Calculated properties

Calculations on CsLaCl4 [R-3m, rhombohedral] with GGA-PBE yield a volume of 34.6 Å³ per atom.
Calculations on Na2Zn2O3 [P21/c] (-3.6% biaxial strain in the (100) plane, other dimensions held) with r²SCAN yield an electron effective mass of 0.29 electron masses.
Calculations on PtS [P42/mmc, tetragonal] with GFN1-xTB (tight binding) (remark: doubtful: it relaxed to a cell whose proportions differ from the given one's by over 8%) yield a lowest optical phonon at the zone centre (negative if imaginary) of 76.38 cm⁻¹.
Calculations on LiAg3 [P63/mmc, hexagonal] (+3% biaxial strain parallel to (0001), zero out-of-plane strain) with LDA (VWN) yield a theoretical band gap of 0.00 eV.
Calculations on ZrZnP [P-62m, hexagonal] with GGA-PBE yield a density of 6.409 g/cm³, a mean distance to the nearest neighbour of 2.550 Å, a lattice constant a of 6.734 Å, a lattice constant c of 3.713 Å and a mean distance from the Zn site to its 12 nearest neighbours of 2.842 Å.
Calculations on L12 Ni3Si with PW91 yield a bulk modulus of 234 GPa.
With PET-OMat-S (machine-learned potential), we obtain for GaAlNP [R3m, rhombohedral] a formation energy of -0.50 eV per atom.
With PBE+D3(BJ), we obtain for ordered AlAs0.5P0.5 [R-3m, rhombohedral] a density of states within about 0.2 eV of the Fermi level of 0.310 states/eV per atom and a mean Fermi velocity of 7.242 10⁵ m/s.